Calculated properties

* In4Al2P5Sb (P1), neutral Sb interstitial, 48-atom cell: GGA-PBEsol calculated widest band gap in the vicinity of the Fermi level 0.277 eV, calculated highest occupied to lowest unoccupied eigenvalue gap 0.000 eV
* KZnSb (P-6m2), (11-20) surface, 4.5 Å film: DFT-LDA valence band maximum below the vacuum level 3.40 eV
* monoclinic distrontium silicate (1 0 0) surface (P2<sub>1</sub>/m, no. 11), 10.4-Å-thick slab: SCAN+rVV10 valence band maximum below the vacuum level 5.70 eV
* FrZnAs (P-6m2), (11-20) surface, 6.4 Å film: HSE calculated direct band gap 1.548 eV
* tetragonal Al<sub>2</sub>ZnAg<sub>9</sub> (P4/mmm, no. 123), Pd<sub>Ag</sub> (site 3 of 4), substitution level 1/18: DFT-LDA DOS near E<sub>F</sub> (about ±0.4 eV) 0.310 states/eV per atom
* dirhodium trioxide(II), (0 1 0) surface, 7.7-Å-thick slab: PET-OMat-S (machine-learned potential) γ<sub>surf</sub> 1.43 J/m^2
* monoclinic lutetium monogermanide (P2<sub>1</sub>/m, no. 11): SOGGA DOS near E<sub>F</sub> (about ±0.4 eV) 0.433 states/eV per atom
* hexagonal Sn<sub>2</sub>Al<sub>3</sub>CoLa<sub>3</sub> (P-62m, no. 189): MACE-MPA-0 (machine-learned potential) C44 57.17 GPa, ν<sub>VRH</sub> 0.265, polycrystalline longitudinal sound velocity 4.135 km/s, speed of sound (shear waves, polycrystal) 2.340 km/s, θ<sub>D</sub>^el 267.6 K
* tetragonal NiCsC<sub>2</sub>N<sub>2</sub>Br (I4/mmm, no. 139): r²SCAN calculated band gap E<sub>g</sub> 1.49 eV
* hexagonal Al<sub>3</sub>NiIr<sub>2</sub>Y<sub>3</sub> (10-10) surface (P-62m, no. 189), 17.9-Å-thick slab: HSE calculated band gap E<sub>g</sub> 0.00 eV
* hexagonal GaTi<sub>4</sub>GeN<sub>2</sub> (11-20) surface (P-6m2, no. 187), 4.5-Å-thick slab: HSE work function 3.40 eV
* alpha-Y<sub>2</sub>NCl<sub>3</sub>, neutral V<sub>Cl</sub> (8-fold site), 24-atom simulation cell, with respect to the elemental phases: HSE (remark: doubtful: it includes the strain energy of another functional's geometry) defect formation energy 4.31 eV
* orthorhombic discandium trisulfide (Fddd, no. 70): DFT-LDA calculated widest band gap in the vicinity of the Fermi level 0.873 eV, calculated highest occupied to lowest unoccupied eigenvalue gap 0.873 eV; vs experimental value: band gap = 2.78 eV
* monoclinic Pt<sub>8</sub>YSr<sub>3</sub> (Cm, no. 8): HSE DOS near E<sub>F</sub> (about ±0.4 eV) 0.513 states/eV per atom
* HfSn2PtS8 (P3m1), neutral Sn-on-S antisite (site 7 of 8), 36-atom cell, from the pure elements: r2SCAN+rVV10 defect formation energy 2.13 eV
* anatase (titanium(IV) oxide), H<sub>O</sub>, x_H = 5%: GGA-PBEsol calculated widest band gap in the vicinity of the Fermi level 2.263 eV, calculated highest occupied to lowest unoccupied eigenvalue gap 0.000 eV; vs experimental value: undoped TiO2 (anatase, I41/amd): band gap = 3.23 eV